1. Mg3CdTe4 [P-43m], Ga on Mg's site, an ordered alloy, in the growth that favours it most, with chemical potentials relative to the elements of -0.43 eV for Ga and -1.66 eV for Mg: r²SCAN+rVV10 with HSE06 band edges (remark: not checked against measurements) formation energy (charge +1, Fermi level at VBM) -1.03 eV, formation energy (charge -1, Fermi level at VBM) 3.23 eV
2. ordered AlSb0.75As0.25 [P-43m, cubic], Cu incorporated on the Al sublattice (Cu_Al), atomically ordered alloy, growth limit most favourable to defect formation, copper and aluminum chemical potentials of -0.11 and -0.48 eV, respectively, measured from the elements: r²SCAN+rVV10 with HSE06 band edges (remark: not converged with the cell's size; not checked against measurements) formation energy (charge +1, Fermi level at VBM) 1.78 eV
3. ordered Mg0.5Zn0.5O [Pmc2_1, orthorhombic], Y incorporated on the Zn sublattice (Y_Zn), atomically ordered alloy, growth limit most favourable to defect formation, yttrium and zinc chemical potentials of -4.76 and 0 eV, respectively, measured from the elements: r²SCAN with HSE06 band edges + a hydrogenic model with r²SCAN's band mass (remark: the host itself is unstable; the chemical potentials are unsure; not checked against measurements) formation energy (charge 0, Fermi level at VBM) 1.94 eV
4. corundum (Al2O3), P interstitial (P_i), at the chemical-potential limit giving the lowest formation energy, Δμ(P) = 0 eV (elemental reference): r²SCAN with HSE06 band edges (remark: a lower state may be missing; the guest may have taken a host atom's site; not checked against measurements) formation energy (charge -3, Fermi level at VBM) 28.58 eV
5. Al7BN8 [Cm, monoclinic], Ar interstitial (Ar_i), ordered alloy, elemental reference states for all atomic chemical potentials: HSE (remark: a lower state may be missing; the guest may have taken a host atom's site; not checked against measurements) formation energy (charge +3, Fermi level at VBM) 2.00 eV, formation energy (charge +2, Fermi level at VBM) 3.08 eV
6. Aurivillius-phase SrBi2Ta2O9 [Cmc21], Pt on Ta's site, in the growth that favours it most, with chemical potentials relative to the elements of -0.04 eV for Pt and -8.86 eV for Ta: r²SCAN with HSE06 band edges (remark: a lower state may be missing; not checked against measurements) formation energy (charge -2, Fermi level at VBM) 6.05 eV, formation energy (charge -3, Fermi level at VBM) 9.37 eV
7. stibnite Sb2S3, Er incorporated on the Sb sublattice (Er_Sb), Wyckoff 4c, CN = 5 (S), d_avg = 2.70 Å, growth conditions minimizing the formation energy, with μ_Er − μ_Er(element) = -5.13 eV and μ_Sb − μ_Sb(element) = 0 eV: r²SCAN+rVV10 with HSE06 band edges (remark: a lower state may be missing; the guest's 4f shell is frozen; not checked against measurements) formation energy (charge +2, Fermi level at VBM) -0.41 eV, formation energy (charge 0, Fermi level at VBM) 0.34 eV, formation energy (charge -2, Fermi level at VBM) 3.23 eV, energy of defect formation with the Fermi level at the gap centre 0.34 eV
8. paraguanajuatite (Bi2Se3), P incorporated on the Bi sublattice (P_Bi), at the chemical-potential limit giving the lowest formation energy, Δμ(P) = 0 eV, Δμ(Bi) = -0.78 eV (elemental references): r²SCAN+rVV10 with HSE06 band edges (remark: not checked against measurements) formation energy (charge +2, Fermi level at VBM) 0.68 eV, formation energy (charge 0, Fermi level at VBM) 0.52 eV, energy of defect formation with the Fermi level at the gap centre 0.52 eV
9. cubic Sc2O3 [Ia-3, cubic], Ag incorporated on the Sc sublattice (Ag_Sc), Wyckoff site 8a, coordination number 6 with O ligands, mean distance 2.12 Å, optimal growth conditions for this dopant, elemental-referenced chemical potentials 0 eV (Ag) and -8.01 eV (Sc): r²SCAN with HSE06 band edges (remark: not checked against measurements) formation energy (charge +2, Fermi level at VBM) 0.04 eV, formation energy (charge +1, Fermi level at VBM) 0.94 eV, formation energy (charge 0, Fermi level at VBM) 2.26 eV, formation energy (charge -1, Fermi level at VBM) 4.37 eV, formation energy (charge -2, Fermi level at VBM) 7.17 eV, energy of defect formation with the Fermi level at the gap centre 1.48 eV
10. MgZn3Se4 [P-43m], B on Se's site, an ordered alloy, in the growth that favours it most, with chemical potentials relative to the elements of -0.01 eV for B and -1.7 eV for Se: r²SCAN with HSE06 band edges + a polaron self-interaction correction (remark: not checked against measurements) formation energy (charge 0, Fermi level at VBM) 4.38 eV, energy of defect formation with the Fermi level at the gap centre 4.38 eV
11. HfZrO4 [P21], Er on Zr's site, an ordered alloy, in the growth that favours it most, with chemical potentials relative to the elements of -8.1 eV for Er and -9.04 eV for Zr: r²SCAN with HSE06 band edges + a polaron self-interaction correction (remark: the guest's 4f shell is frozen; not checked against measurements) formation energy (charge 0, Fermi level at VBM) 1.73 eV
12. rhombohedral LaAlO3 [R-3c, rhombohedral], Ta interstitial (Ta_i), at the chemical-potential limit giving the lowest formation energy, Δμ(Ta) = 0 eV (elemental reference): r²SCAN with HSE06 band edges (remark: a lower state may be missing; not checked against measurements) formation energy (charge +2, Fermi level at VBM) 2.90 eV, formation energy (charge +1, Fermi level at VBM) 6.71 eV, formation energy (charge 0, Fermi level at VBM) 11.38 eV, formation energy (charge -1, Fermi level at VBM) 16.25 eV
13. ordered Ga0.75Al0.25P [P-43m, cubic], Pb incorporated on the Al sublattice (Pb_Al), atomically ordered alloy, growth limit most favourable to defect formation, lead and aluminum chemical potentials of -0.04 and -1.44 eV, respectively, measured from the elements: r²SCAN with HSE06 band edges (remark: not checked against measurements) formation energy (charge +1, Fermi level at VBM) 0.02 eV, formation energy (charge -1, Fermi level at VBM) 3.89 eV
14. rhombohedral MoS2, Ag interstitial (Ag_i), at the chemical-potential limit giving the lowest formation energy, Δμ(Ag) = 0 eV (elemental reference): r²SCAN+rVV10 with HSE06 band edges + a hydrogenic model with r²SCAN's band mass (remark: a lower state may be missing; not checked against measurements) formation energy (charge 0, Fermi level at VBM) 2.41 eV
15. MgAl2O4 spinel [Fd-3m, cubic], Co interstitial (Co_i), chemical potentials referenced to the elemental phases: HSE (remark: a lower state may be missing; a hybrid suits this metal reservoir poorly; not checked against measurements) formation energy (charge -1, Fermi level at VBM) 13.57 eV
16. orthorhombic Sb2Se3 [Pnma, orthorhombic], W incorporated on the Sb sublattice (W_Sb), Wyckoff 4c, CN = 5 (Se), d_avg = 2.84 Å, growth conditions minimizing the formation energy, with μ_W − μ_W(element) = -0.88 eV and μ_Sb − μ_Sb(element) = 0 eV: r²SCAN+rVV10 with HSE06 band edges (remark: not checked against measurements) formation energy (charge -1, Fermi level at VBM) 3.62 eV, formation energy (charge -2, Fermi level at VBM) 4.82 eV